Computed values

Compound & Space group & experiment & Method & Reuss bulk modulus at 300 K by PBEsol [GPa] \\
\hline
Sc$_2$AlSi$_2$ & P4/mbm & - & PBEsol, Reuss's bound at 300 K & 103 \\
base-centered orthorhombic (BCO) TiNi & - & TiNi (phase not stated): bulk modulus = 140 GPa & PBEsol, Reuss's bound at 300 K & 156 \\
Mg2Rh5SiB2 & P4/mbm & - & PBEsol, Reuss's bound at 300 K & 210.1 \\
inverse perovskite Nd3PbN & - & - & PBEsol, Reuss's bound at 300 K & 80.1 \\
DyMgCu4 & F-43m & - & PBEsol, Reuss's bound at 300 K & 101.1 \\
Ge3HoPd4 & P4/mmm & - & PBEsol, Reuss's bound at 300 K & 127.1 \\
TbZn & Pm-3m & - & PBEsol, Reuss's bound at 300 K & 63 \\
CaPb$_3$Te$_4$ & Pm$\bar{3}$m & - & PBEsol, Reuss's bound at 300 K & 42 \\
Tm$_4$RhHg$_3$ & P4/mmm & - & PBEsol, Reuss's bound at 300 K & 85.5 \\
LiHgCd2 & Cmcm & - & PBEsol, Reuss's bound at 300 K & 46 \\
PrPdP & P6$_3$/mmc & - & PBEsol, Reuss's bound at 300 K & 111 \\
CsCl-type LuPd & Pm$\bar{3}$m & - & PBEsol, Reuss's bound at 300 K & 107.4 \\
Ca$_3$Zn$_4$Ga$_7$ & Immm & - & PBEsol, Reuss's bound at 300 K & 55.7 \\
MgHfH4 & R-3m & - & PBEsol, Reuss's bound at 300 K & 89 \\
skutterudite LaRu$_4$Sb$_{12}$ & - & bulk modulus = 98 GPa (filled skutterudite) & PBEsol, Reuss's bound at 300 K & 102.4 \\
CaPbSn & Cmcm & - & PBEsol, Reuss's bound at 300 K & 38 \\
Si$_8$BAs & P1 & - & PBEsol, Reuss's bound at 300 K & 97 \\
Zr$_5$Bi$_3$P & P6$_3$/mcm & - & PBEsol, Reuss's bound at 300 K & 101.1 \\
Nd2BiN & P4/nmm & - & PBEsol, Reuss's bound at 300 K & 63 \\
AlP & P42/mnm & AlP (F-43m): bulk modulus = 95 GPa & PBEsol, Reuss's bound at 300 K & 77 \\
LiPd$_2$Ga$_3$ & P$\bar{3}$m1 & - & PBEsol, Reuss's bound at 300 K & 105.9 \\
YbAg & Pm$\bar{3}$m & - & PBEsol, Reuss's bound at 300 K & 51.9 \\
Sr3CaSn16 & Imm2 & - & PBEsol, Reuss's bound at 300 K & 42.3 \\
Er$_3$Sc & Pm$\bar{3}$m & - & PBEsol, Reuss's bound at 300 K & 45 \\
ErGa4 & Imma & - & PBEsol, Reuss's bound at 300 K & 73.7 \\
PaRe$_2$ & I4$_1$/amd & - & PBEsol, Reuss's bound at 300 K & 237 \\
Zr$_5$Pb$_3$As & P6$_3$/mcm & - & PBEsol, Reuss's bound at 300 K & 107.4 \\
Cu$_2$HgIn$_3$ & Pmma & - & PBEsol, Reuss's bound at 300 K & 65.7 \\
BaOsPF & P4/nmm & - & PBEsol, Reuss's bound at 300 K & 87 \\
AcB$_2$C$_2$ & P4/mbm & - & PBEsol, Reuss's bound at 300 K & 148 \\
Ba$_4$Ag$_3$ & I$\bar{4}$3d & - & PBEsol, Reuss's bound at 300 K & 18.7 \\
Th$_5$Sb$_4$ & P6$_3$/mcm & - & PBEsol, Reuss's bound at 300 K & 87.1 \\